DFT results

PBE+D3(BJ) gives WS2 (space group P6_3/mmc) (+1% (0001) biaxial strain, out-of-plane dimension fixed) a lowest optical phonon at the zone centre (negative if imaginary) of 28.95 cm⁻¹ and a mean electronic relative permittivity of 11.65. Experiment gives unstrained WS2 (3R, R3m) an electronic permittivity of 19 (in the basal plane, 298 K, derived from reflectance at 0.83 um).